First-principles data

crystal & theory & remark & static dielectric constant \\
\hline
amorphous GeO$_2$/ZnO-doped SiO$_2$ (17 mol% GeO$_2$ and 7 mol% ZnO) & r²SCAN & a learned potential made the glass & 4.74 \\
amorphous In$_2$O$_3$-SiO$_2$-WO$_3$ (molar ratio 39.9:42:18.2) & r²SCAN & a learned potential made the glass & 12.3 \\
amorphous Si$_{0.62}$B$_{0.38}$O$_{1.1}$N$_{0.47}$ & r²SCAN & a learned potential made the glass & 4.59 \\
amorphous Si$_{0.88}$Al$_{0.12}$O$_{0.5}$N$_{0.96}$ & r²SCAN & a learned potential made the glass & 7.59 \\
amorphous Al$_{0.48}$Zr$_{0.35}$La$_{0.17}$O$_{0.86}$N$_{0.55}$ & r²SCAN & a learned potential made the glass & 17.2 \\
amorphous Nb$_2$O$_5$-HfO$_2$ (molar ratio 37:63) & r²SCAN & a learned potential made the glass & 20.8 \\
amorphous SiO$_2$-Na$_2$O-B$_2$O$_3$ (molar ratio 66.7:17.3:16) & r²SCAN & a learned potential made the glass & 5.21 \\
amorphous SiO$_2$/Al$_2$O$_3$-doped HfO$_2$ (13.5 mol% SiO$_2$ and 4.2 mol% Al$_2$O$_3$) & r²SCAN & a learned potential made the glass & 15.6 \\
amorphous Te$_{53}$Ge$_{27}$Si$_{20}$ & r²SCAN & a learned potential made the glass & 17.7 \\
amorphous In$_2$O$_3$-SnO$_2$-HfO$_2$ (molar ratio 41.8:36.9:21.3) & r²SCAN & a learned potential made the glass & 17.0 \\
amorphous Si$_{0.64}$C$_{0.2}$N$_{0.08}$H$_{0.08}$ (2.433 g/cc) & r²SCAN & a learned potential made the glass & 14.0 \\
amorphous ZnO-MgO-SnO$_2$ (molar ratio 52:24:24) & r²SCAN & a learned potential made the glass & 13.6 \\
amorphous CaO-doped SiO$_2$ (9 mol% CaO) & r²SCAN & a learned potential made the glass & 4.71 \\
amorphous Hf54Si46 oxide & r²SCAN & a learned potential made the glass & 9.80 \\
amorphous In$_2$O$_3$-Ga$_2$O$_3$-Al$_2$O$_3$ (17 mol% Ga$_2$O$_3$ and 16 mol% Al$_2$O$_3$, balance In$_2$O$_3$) & r²SCAN & a learned potential made the glass & 13.6 \\
amorphous Al$_2$O$_3$-doped Ta$_2$O$_5$ (22 mol% Al$_2$O$_3$) & r²SCAN & a learned potential made the glass & 15.9 \\